HISS gives an interstitial O2 molecule in amorphous In-Zn oxide (In:Zn = 1:1) (mean over sites beside voids) (remark: a learned potential made the glass; not checked against measurements, and a related check on crystals missed; the sites that gave a value needn't be typical) a U_eff of 0.41 eV.
DFT-HSE06 gives interstitial H in the near-interface region of the Al2O3/GaN(0001) system (N-face (000-1) GaN/amorphous Al2O3 interface 2, 4.6 Å on the a-Al2O3 side, bonded to 1 O in charge state +1, to 1 Al in charge state -1) (remark: one site in one model; its depth differs with its charge; this method missed its lab check) an effective Hubbard correlation energy U of the defect at charge 0 of -3.49 eV.
DFT-HSE06 predicts that interstitial H near the interface of Al2O3 on As-terminated In0.5Ga0.5As(001) (1.3 Å into the In0.5Ga0.5As from interface 2, the lower As-terminated (001) face of In0.5Ga0.5As against Al2O3, bonded to 1 As at charge +1, bonded to 1 As at charge -1) (remark: one site in one model; not converged with the cell's size; a charge may be bound only by the small cell; this method missed its lab check) has an effective Hubbard correlation energy U of the defect at charge 0 of -0.18 eV.
TASK predicts that V_O near the orthorhombic Hf0.5Zr0.5O2(100)/amorphous SiO2 interface (depth 3.0 Å into o-Hf0.5Zr0.5O2 measured from interface 1, 2 Hf + 2 Zr coordination) (remark: one site in one model; the same calculation in HSE06 missed its lab check) has an effective Hubbard correlation energy U of the defect at charge 0 of 0.94 eV and an effective Hubbard correlation energy U of the defect at charge -1 of 0.09 eV.
DD-PBE0 gives self-trapped holes (a peroxide at charge +2) in amorphous Ga2O3 (on atoms within a few Å of an O site at the top of the valence band, originally bonded to Ga at 1.81 Å, Ga at 1.90 Å, Ga at 1.94 Å) (remark: a learned potential made the glass; not checked against measurements, and a related check on crystals missed; a single hole may be bound too weakly; one site in one model; includes a lasting rearrangement of the glass) a U_eff of -0.22 eV.
HSE06 (relaxed in HSE06) predicts that N on O's site in amorphous In-Ga-Zn oxide (In:Ga:Zn = 2:1:3) (at an O site originally bonded to Zn at 1.98 Å, Zn at 2.08 Å, In at 2.17 Å, In at 2.22 Å) (remark: a learned potential made the glass; not checked against measurements, and a related check on crystals missed; one site in one model) has a U_eff of 0.20 eV.
DFT-r2SCAN gives substitutional N on the O site in amorphous In-Ga-O (In:Ga = 1:2) (O site, original bond lengths 1.84 Å (Ga), 2.11 Å (In), 2.19 Å (In)) (remark: a learned potential made the glass; not checked against measurements, and a related check on crystals missed; a single hole may be bound too weakly; one site in one model; includes a lasting rearrangement of the glass) a U_eff of 0.08 eV.
TASK gives a C dangling bond (backed by three Si) near the interface of nitrided SiO2 on 4H-SiC(11-20) (0.8 Å into the 4H-SiC from interface 1) (remark: one site in one model; the same calculation in HSE06 failed its lab check) an effective Hubbard correlation energy U of the defect at charge 0 of 1.75 eV.
HSE06 (relaxed in HSE06) predicts that a-InGaZnO (In:Ga:Zn = 1:1:2) with one O atom replaced by N (3-fold O site, pre-defect distances 1.92/1.95 Å to Zn and 2.11 Å to In) (remark: a learned potential made the glass; not checked against measurements, and a related check on crystals missed; one site in one model; includes a lasting rearrangement of the glass) has a U_eff of -0.59 eV.
DFT-HSE06 predicts that interstitial O in amorphous In-Ga-Zn-O with an In:Ga:Zn atomic ratio of 1:3:2 (site with a peroxide configuration at q = 0, O–Ga and O–In bonds of 1.89 and 2.13 Å on one O and 1.93 and 2.55 Å on the other, respectively) (remark: a learned potential made the glass; not checked against measurements, and a related check on crystals missed; a single hole may be bound too weakly; one site in one model) has a U_eff of -1.03 eV.
DFT-HSE06 gives N on O's site in amorphous InGaZnO4 (cooled at 3 K/ps) (at an O site originally bonded to Zn at 1.97 Å, In at 2.10 Å, In at 2.27 Å, In at 2.45 Å) (remark: a learned potential made the glass; not checked against measurements, and a related check on crystals missed; a single hole may be bound too weakly; one site in one model) a U_eff of 0.15 eV.
HISS predicts that interstitial O in amorphous In-Ga-Zn-O with an In:Ga:Zn atomic ratio of 1:4:1 (at a site where it rests at charge 0 as a peroxide ion, with O bonded to Ga at 1.91 Å, Zn at 1.94 Å, and O bonded to Ga at 1.86 Å, In at 2.26 Å) (remark: a learned potential made the glass; not checked against measurements, and a related check on crystals missed; a single hole may be bound too weakly; one site in one model; includes a lasting rearrangement of the glass) has a U_eff of -1.38 eV.
DFT-HSE06 gives H_i close to the Si(111)–SiO2 boundary (0.1 Å from interface 2 in a-SiO2, bonded to 2 Si for q = +1 and to 1 Si for q = -1) (remark: one site in one model; this method missed its lab check) an effective Hubbard correlation energy U of the defect at charge 0 of -0.07 eV.
DFT-r2SCAN predicts that an O3≡Si• dangling bond near the SiO2/Si0.5Ge0.5(001) interface, with the Si0.5Ge0.5 pseudomorphically strained to Si (within non-crystalline SiO2, 3.2 Å from interface no. 2) (remark: one site in one model; the same calculation in HSE06 missed its lab check) has an effective Hubbard correlation energy U of the defect at charge 0 of 1.51 eV.
DFT-r2SCAN gives a near-interface Ga dangling bond with three N back-bonds at HfO2/GaN(0001) (0.7 Å into the GaN from its (0001) gallium-face interface with HfO2 (interface 1)) (remark: one site in one model; the same calculation in HSE06 failed its lab check on Si and SiC) an effective Hubbard correlation energy U of the defect at charge 0 of 0.50 eV.
DFT-HSE06 gives Si3N4/Si(001) interface with a nearby nitrogen vacancy (d = 3.7 Å from interface 1 into a-Si3N4, local coordination 3 × Si) (remark: one site in one model; this method missed its lab check) an effective Hubbard correlation energy U of the defect at charge 0 of 0.14 eV.